Computed values

r²SCAN+rVV10 gives SnZrS2Te2 [P-6m2] a calculated energy gap of 0.00 eV.